First-principles data

1. planar-constrained hexagonal h-AlN with 8.33% of the cations replaced by Mg and 8.33% by Si, epitaxially strained to the (0001) plane of the wurtzite phase at -2% biaxial strain, single Al$_{40}$Mg$_4$Si$_4$N$_{48}$ SQS: r²SCAN+rVV10 effective coordination number around N 3.3, average length of bonds to N 1.777 Å
2. layered hexagonal (held flat) AlN with Ca on 16.7% of the cation sites and Si on 16.7% of the cation sites, clamped to the wurtzite phase's (0001) plane at 0% biaxial strain, one quasi-random Al32Ca8Si8N48 cell: r²SCAN+rVV10 effective coordination number around N 3.1, average length of bonds to N 1.816 Å
3. lithium and tantalum co-doped zinc blende GaN, 4.17 at.% Li and 4.17 at.% Ta on the cation sublattice, zero pressure, one Ga$_{44}$Li$_2$Ta$_2$N$_{48}$ SQS: r²SCAN+rVV10 effective coordination number around N 3.9, average length of bonds to N 1.948 Å
4. wurtzite GaN co-doped with Mg (12.5% of cation sites) and W (4.17% of cation sites), zero pressure, one Ga$_{40}$Mg$_6$W$_2$N$_{48}$ SQS: r²SCAN+rVV10 effective coordination number around N 3.9, average length of bonds to N 1.952 Å